{"compound": "NbZrHfGeO8", "space_group": "I-4", "method": "DFT (PBEsol)", "ΔH_f [eV atom⁻¹]": -2.9}
{"compound": "cubic strontium cobaltate", "system": "spins ferromagnetic", "method": "DFT (PBE)", "ΔH_f [eV atom⁻¹]": -1.7}
{"compound": "HfSi4C5", "space_group": "I-4m2", "method": "AM05", "remark": "doubtful: it includes the strain energy of another functional's geometry", "ΔH_f [eV atom⁻¹]": -0.1}
{"compound": "SnZn3Ag3Ge", "space_group": "Pm", "method": "DFT (PBEsol)", "ΔH_f [eV atom⁻¹]": 0.1}
{"compound": "Sr2AlNbO6 (strontium aluminum niobate)", "space_group": "P4/mmm", "method": "LAK", "remark": "doubtful: it includes the strain energy of another functional's geometry", "ΔH_f [eV atom⁻¹]": -3.2}
{"compound": "ZrZnTl2S4", "space_group": "C2/m", "method": "DFT (PBE)", "ΔH_f [eV atom⁻¹]": -0.9}
{"compound": "Cs2GeSnCl6", "space_group": "P4/mmm", "method": "DFT (PBEsol)", "ΔH_f [eV atom⁻¹]": -1.4}
{"compound": "ZnGeN2 (zinc germanium dinitride)", "space_group": "P-6m2", "method": "MACE-MPA-0 (machine-learned potential)", "remark": "doubtful: it includes the strain energy of another functional's geometry", "ΔH_f [eV atom⁻¹]": 0.7}
{"compound": "TiZrSr2O6", "space_group": "Amm2", "system": "started as Cm", "method": "DFT (PBEsol)", "ΔH_f [eV atom⁻¹]": -3.5}
{"compound": "Mn9EuEr2", "space_group": "R-3m", "method": "PBE+U", "ΔH_f [eV atom⁻¹]": 0.2}
{"compound": "Zr2VS3Se3", "space_group": "P3m1", "method": "PBE+D3(BJ)", "ΔH_f [eV atom⁻¹]": -1.3}
{"compound": "Al2GeSiO7", "space_group": "Cm", "method": "DFT (PBE)", "remark": "doubtful: it includes the strain energy of another functional's geometry", "ΔH_f [eV atom⁻¹]": -2.5}
{"compound": "Co2PbCO", "space_group": "Fmmm", "method": "RPBE", "remark": "doubtful: it includes the strain energy of another functional's geometry", "ΔH_f [eV atom⁻¹]": 0.1}
{"compound": "Al4YInN6", "space_group": "Cm", "method": "MACE-MPA-0 (machine-learned potential)", "ΔH_f [eV atom⁻¹]": -1.1}
{"compound": "In2YSc3N6", "space_group": "C2/m", "method": "DFT-LDA", "ΔH_f [eV atom⁻¹]": -1.4}
{"compound": "Ni3PdGe2Si2", "space_group": "Pm", "method": "DFT (PBEsol)", "ΔH_f [eV atom⁻¹]": -0.5}
{"compound": "HfZrBa2O6", "space_group": "P4/mmm", "method": "DFT (PBE)", "ΔH_f [eV atom⁻¹]": -3.3}
{"compound": "PtNi3SeTe3", "space_group": "P3m1", "method": "DFT (PBEsol)", "remark": "doubtful", "ΔH_f [eV atom⁻¹]": -0.2}
{"compound": "Si4CGe3", "space_group": "Amm2", "method": "PBE+D3(BJ)", "remark": "doubtful: it includes the strain energy of another functional's geometry", "ΔH_f [eV atom⁻¹]": 0.2}
{"compound": "RbBH8O7", "space_group": "P-1", "method": "PBE+D3(BJ)", "ΔH_f [eV atom⁻¹]": -1.3}
{"compound": "VTa3O10", "space_group": "Amm2", "method": "r2SCAN meta-GGA", "ΔH_f [eV atom⁻¹]": -2.8}
{"compound": "SnPbCs2Br5Cl", "space_group": "Amm2", "method": "DFT (PBEsol)", "ΔH_f [eV atom⁻¹]": -1.4}
{"compound": "ZrSSe", "space_group": "R3m", "method": "DFT-LDA", "ΔH_f [eV atom⁻¹]": -1.4}
{"compound": "Sc2PbSnO6", "space_group": "P4/mmm", "method": "DFT-LDA", "remark": "doubtful: it includes the strain energy of another functional's geometry", "ΔH_f [eV atom⁻¹]": -1.5}
{"compound": "BiCuTi", "space_group": "P63/mmc", "method": "vdW-DF", "remark": "doubtful: it includes the strain energy of another functional's geometry", "ΔH_f [eV atom⁻¹]": 0.2}
{"compound": "HgPbS2", "space_group": "R-3m", "method": "DFT-LDA", "ΔH_f [eV atom⁻¹]": -0.5}
{"compound": "1T-vanadium(IV) telluride", "space_group": "P-3m1", "method": "MS2", "remark": "doubtful: it includes the strain energy of another functional's geometry", "ΔH_f [eV atom⁻¹]": -0.4}
{"compound": "Cr2MnAs3", "space_group": "P-3m1", "method": "SevenNet-0 (machine-learned potential)", "ΔH_f [eV atom⁻¹]": -0.3}
{"compound": "BaNiO3-type barium titanium trisulfide", "method": "DFT (PBE)", "ΔH_f [eV atom⁻¹]": -1.7}
{"compound": "Sn3Sb2", "space_group": "Pn-3m", "method": "DFT (PBE)", "ΔH_f [eV atom⁻¹]": 0.2}
{"compound": "YP", "space_group": "F-43m", "method": "DFT (PBEsol)", "ΔH_f [eV atom⁻¹]": -1.0, "lab value": "YP (NaCl type, Fm-3m): formation enthalpy -73.7 kcal/mol"}
{"compound": "AgHF2 (silver hydrogen difluoride)", "space_group": "R-3m", "method": "SevenNet-0 (machine-learned potential)", "ΔH_f [eV atom⁻¹]": -1.3}